First-principles data

* Ba2Pt3CuSn4 (P-4m2, No. 115), +4.5% axial strain along [001] at fixed cross-section: r2SCAN+SOC N(E) within ~0.2 eV of EF 0.500 states/eV per atom